DFT results

Within transition-state theory on r2SCAN+rVV10, bis(ethylcyclopentadienyl)ruthenium adsorbed on a full inhibitor layer of ethanethiol (bound by EtSH → C2H5S* + ½ H2; 6.1 per nm²) on bare Cu(111) (1.48 nm² cell, gas at 10 Pa) (remark: not checked against measurements; with estimated vibrations) is found to have a log10(θ) at adsorption-desorption equilibrium for the intact molecule, 250 °C, reactions ignored of -10.5.
A free-standing 0.72 nm thick (0001) film of TaN in P-6m2 (5 atomic layers, both faces Ta-terminated, with 6.7 O atoms/nm² adsorbed in an ordered layer on the top face, 300 K, current along [11-20]) was studied in RPBE on rescaled r2SCAN geometries (remark: not checked against measurements; a slightly lower magnetic state may exist), where its ballistic conductance per unit width G/W equals 7.63 G₀/nm, its area-normalized ballistic conductance equals 0.812 ×10¹⁵ S/m², its specific ballistic conductance (G/A) divided by its bulk value equals 19.6 and its σ/σ_bulk in the constant relaxation time approximation with τ = τ_bulk equals 17.9.
H on N's site in h-BN in P63/mmc (in the growth that favours it most, with chemical potentials relative to the elements of -0.71 eV for H and -2.81 eV for N) was studied in r2SCAN+rVV10 with HSE06 band edges (remark: an unsure finite-size correction; not checked against measurements), where its formation energy (charge -2, Fermi level at VBM) equals 15.72 eV.
the vapor-phase conversion of IrF6 and SiH3 into IrF5 and SiH3F by an abstraction mechanism was studied in ωB97X-D3(BJ) (remark: a ground state's spin is unsure), where its 298 K reaction entropy at 1 bar equals 35.8 J/(mol K) and its ΔZPE of reaction equals 6.1 kJ/mol.
The etch step *Hf + *OH + HF(g) → *Hf-F + H2O(g) (HF turning OH into H2O; once the site has reacted with 1 HF) on clean monoclinic HfO2(001) surface (1.06 nm² cell) was studied in r2SCAN+rVV10 (remark: not checked against measurements; the surface is metastable, as it has a lower form), where its adsorption energy before reaction (negative if bound) equals -0.88 eV, its energy of reaction between the separated reactants and the separated products equals 1.06 eV, its ΔE_rxn (separated reactants → separated products, most favourable site found) equals -0.10 eV and its reaction energy with products still adsorbed, relative to the separated reactants equals -0.87 eV.
The reaction Al* + SiF4(g) → [1 Si in Al's place, with 1 F adsorbed]* + AlF3(g) at a top Al atom (originally bonded to 3 O) on clean (0001)-oriented α-Al2O3 slab (1.37 nm² cell) was studied in rev-vdW-DF2//r2SCAN+rVV10 (remark: not checked against measurements), where its ΔE_rxn of the conversion equals -0.90 eV.
Within r2SCAN+rVV10, the reaction RuCp2 → C10H9Ru* + H* (by C-H scission, on the surface's metal atoms; RuCp2 = bis(cyclopentadienyl)ruthenium) at a full inhibitor layer of aniline (bound by aniline → C6H6N* + ½ H2; 4.5 per nm²), less one molecule per cell, on TiN (100), bare (1.78 nm² cell) (remark: an unconfirmed saddle) is found to have a reacting C-H distance at the transition state of 1.50 Å, a reacting H-Ti distance at the transition state of 2.56 Å and a reacting C-Ti distance at the transition state of 3.29 Å.
a neutral B atom interacting with a neutral Na atom in vacuum (lowest electronic state found, head-on collision, by centre-of-mass energy) was studied in scalar-relativistic CCSD(T) (remark: not checked against measurements), where its apsis of the collision at 1 eV equals 1.754 Å, its apsis of the collision at 3 eV equals 1.524 Å, its apsis of the collision at 10 eV equals 1.167 Å, its apsis of the collision at 30 eV equals 0.853 Å, its apsis of the collision at 100 eV equals 0.603 Å and its apsis of the collision at 300 eV equals 0.4166 Å.
Within r2SCAN+rVV10//rev-vdW-DF2, cyclo[C(CCH)CCCHCH]* → CHCC(C)CHCHC* on Ir(211) (remark: the same calculation in rev-vdW-DF2 missed its lab check) is found to have an activation energy from the adsorbed reactant of 0.91 eV.
Within rev-vdW-DF2, the reaction CH3CH2C(O)CCHCCHCH* → CH3CH2C(O)CCHC* + C2H2* on Mo(110) (remark: this method missed its lab check; the barrier may be too low, as DFT didn't follow the whole path) is found to have an activation energy from the adsorbed reactant of 0.60 eV.
Within r2SCAN with half a core hole, an O atom (neighbours Zn at 1.97 Å (which has 4 O), In at 2.17 Å (5 O), In at 2.25 Å (6 O), In at 2.33 Å (6 O)) in amorphous In-Ga-Zn oxide (In:Ga:Zn = 4:1:1) (defect-free, quenched sample 1, 1 eV broadening, energy scale calibrated to ZnO's measured peak) (remark: not checked against measurements; a learned potential made the glass) is found to have a cross section at the 1st of 3 maxima in the O K-edge NEXAFS spectrum of 1.14 Mb, an O K-edge absorption cross section at the 2nd of 3 peaks of 1.01 Mb and a peak absorption cross section σ_peak at the oxygen K edge (3rd peak out of 3) of 0.48 Mb.
Within ωB97M-V//r2SCAN+rVV10, Cl2 adsorbed on bare rutile TiO2(110) (coverage 0.87 per nm², intact) (remark: not checked against measurements; depends on the slab's thickness) is found to have an adsorption energy (negative if bound) of -0.59 eV.